Sn6C5Ge (Pmm2); PET-OMAD-S (machine-learned potential) (remark: without LO-TO splitting); highest-frequency Γ mode without LO–TO splitting 634 cm-1
In2GaAlP4 (I-4), +2% biaxial strain in the (100) plane; AM05; directionally averaged hole effective mass (harmonic mean) 0.218 m_e
ZnCdSn2O6 (Cm), -0.75% uniaxial strain along [001]; DFT-PBE; longest Cd bond length in the first coordination shell 2.338 Å
KLaRu2O6 (I-42m), biaxial ε_∥ = +1.5%, (001) plane; DFT (r2SCAN); lattice parameter a 5.598 Å; cell parameter along the c axis 7.896 Å; crystal density 6.391 g/cm3; average nearest-neighbour interatomic distance 2.108 Å; d_min(Ru–first shell) 1.974 Å; longest Ru bond length in the first coordination shell 2.012 Å
CuPt-ordered GaAlAs2 (R3m), at 2 GPa; DFT (r2SCAN); volume per atom 22.2 Å³ per atom
V2B3 (Cmcm), sheared by +4.5% between the [001] and [010] axes; DFT-PBEsol; density of states within about 0.2 eV of the Fermi energy 0.404 states/eV per atom
MoS2, isolated sheet, +0.75% uniaxial strain along the shortest lattice vector; DFT-PBEsol; wavenumber of the lowest-lying optical phonon at the Brillouin zone centre (negative if imaginary) 283.6 cm-1
BeSeO4 (I-4); DFT (LDA); volume per atom 12.4 Å³ per atom
YGaN2 (I41/amd); DFT-PBE (remark: without LO-TO splitting); highest-frequency Γ mode without LO–TO splitting 619 cm-1
BaCdF2Cl2 (R-3m), at the lattice parameters of BaHgF2Cl2; DFT-PBEsol (remark: doubtful); average of the 2 shortest interatomic distances from the Cd site 2.362 Å
Ti2Al3C4 (P63/mmc); DFT (r2SCAN); crystal density 3.859 g/cm3; average nearest-neighbour interatomic distance 2.039 Å; lattice parameter a 3.241 Å; cell parameter along the c axis 21.26 Å; average of the 6 shortest interatomic distances from the Ti site 2.275 Å
KNiO2 (I-42d); PET-OMat-S (machine-learned potential) (remark: without LO-TO splitting); highest-frequency Γ mode without LO–TO splitting 697 cm-1